Simulation summary

Rb2GdGaSi4O12 [C2/c, monoclinic]
functional: r2SCAN
Ga quadrupolar coupling magnitude: 11.4 MHz
highest NQR transition frequency for Ga: 5.93 MHz

SrMg2InSn2 [P-3m1, trigonal]
functional: r2SCAN
Mg quadrupolar coupling magnitude: 1.54 MHz
highest NQR transition frequency for Mg: 0.462 MHz
electric field gradient Vzz at In: 2.75 ×10²¹ V/m²
ηQ(In): 0.00
In quadrupolar coupling magnitude: 51.4 MHz
highest NQR transition frequency for In: 8.56 MHz

Rb3Co(NO3)Cl4 [Pnma]
functional: r²SCAN+U
N quadrupolar coupling magnitude: 0.050 MHz
highest NQR transition frequency for N: 0.041 MHz

Ca12Zn6Sn [Im-3, cubic]
functional: r2SCAN
Zn quadrupolar coupling magnitude: 11.5 MHz
highest NQR transition frequency for Zn: 3.09 MHz
electric field gradient Vzz at Sn: 0.00 ×10²¹ V/m²